Computed values

PBE+D3(BJ) gives a nanosheet of Ga2TeSe [R3m, rhombohedral] (3L) (remark: doubtful) an ionization potential (IP) of 4.44 eV.